PBEsol run on Zr4C3As (space group No. 194) finished: density = 6.89 g/cm³, energy above competing phases = 0 meV/atom, states at Fermi level = 0.31 per eV per atom
r2SCAN run on HfNbS3 (space group No. 12) finished: shear modulus = 54 GPa, Young's modulus = 128 GPa
r2SCAN run on LuTi5Pt5AuGe6 (space group No. 8) finished: density = 10.26 g/cm³, energy above competing phases = 44 meV/atom, cohesive energy = 5.51 eV/atom
r2SCAN+rVV10 run on Li8Ge2TeSe7 (space group No. 31) finished: formation energy = -1.04 eV per atom
PBEsol run on ScTi5N3 (space group No. 12) finished: shear modulus = 112 GPa, Young's modulus = 278 GPa
r2SCAN+rVV10 run on KAuIn2SeS3 (space group P3m1) finished: shear modulus = 10 GPa, Young's modulus = 29 GPa
HSE06 run on In2SeS2 (space group I41md) finished: computed least direct gap = 2.70 eV, computed band gap with spin-orbit coupling = 2.64 eV
r2SCAN run on Zr2ZnC (space group No. 194) finished: density = 6.31 g/cm³, energy above competing phases = 117 meV/atom, cohesive energy = 5.69 eV/atom, states at Fermi level = 0.70 per eV per atom
r2SCAN run on Ba3Si2O5Br4 (space group No. 90) finished: magnetic moment = 0.00 μB per atom
r2SCAN+U run on lanthanum iron garnet (La3Fe5O12) finished: magnetic moment = 0.25 μB per atom
r2SCAN run on LiSi2N3 (space group No. 9) finished: formation energy = -1.26 eV per atom
r2SCAN+rVV10 run on Pd29Se4 (space group No. 111) finished: computed band gap = 0.00 eV
HSE06 run on SrGd11Cu3ThO24 (space group No. 1) finished: computed band gap = 2.43 eV
r2SCAN run on SrSc3Os2Ge (space group No. 129) finished: shear modulus = 43 GPa, Young's modulus = 112 GPa
r2SCAN run on ScHf2Ge3 (space group Pnma), (120) surface finished: surface energy = 1.24 J/m²
r2SCAN+U run on Mg2MnGeO6 (space group No. 146) finished: formation energy = -2.41 eV per atom
r2SCAN run on PtCuZn2 (space group No. 139) finished: formation energy = -0.40 eV per atom
r2SCAN run on ZnBeGe2N4 (space group No. 82) finished: formation energy = -0.51 eV per atom
r2SCAN run on CaTa2N2 (space group R-3m), dilute Cu solute finished: heat of solution of Cu = 2.73 eV, heat of solution of Cu at saturation = 2.77 eV, change of volume by one atom of Cu = -0.7 Å³, excess of the heat at saturation over that from the element = 0.05 eV
a learned potential (on structures that it relaxed and DFT didn't) run on spinel ZnFe2O4 (space group Fd-3m), ion: H, by: interstitial, directions: 3 finished: migration barrier for interstitial H in all three directions, by a learned potential = 0.43 eV
r2SCAN+rVV10 run on tellurium dioxide (space group No. 135) finished: formation energy = -1.09 eV per atom; vs expt.: TeO2 (P41212): formation enthalpy -322.4 kJ/mol (298 K)
r2SCAN run on Sr2LaV2O7 (space group No. 100) finished: largest atomic moment = 1.18 μB, magnetisation = 0.01 T, size of the spin polarisation at Fermi level = 21 %
r2SCAN run on sodium fluoborate (space group No. 82) finished: computed band gap = 8.69 eV
r2SCAN run on Tm6GaSb2 (space group No. 189) finished: density = 9.34 g/cm³, energy above competing phases = 23 meV/atom, states at Fermi level = 0.81 per eV per atom